First-principles data

Ti5Pd3 (space group P4/mmm, No. 123), (110) surface, 6.1 Å thick film by r²SCAN → surface energy γ 2.02 J m-2
ZrPo (space group P6_3/mmc, No. 194), (10-10) surface, 9.8 Å thick film by BLYP (remark: doubtful: it includes the strain energy of another functional's geometry) → surface energy γ 0.33 J m-2